Computed values

HSE12s gives a 2D sheet of PdGeSe4 in No. 10 (number of layers: 2) a calculated E_g^dir of 0.989 eV.

r²SCAN gives the (010) surface of In4GaPAs4 in Cm (6.3 Å film) a calculated E_g^dir of 1.019 eV.

HSE gives ilmenite-type SnTiO3 in R-3 a calculated E_g^dir of 2.311 eV.

HSE gives the (001) facet of CsGaSe2 in No. 15 (11.3 Å thick) a calculated E_g^dir of 3.303 eV.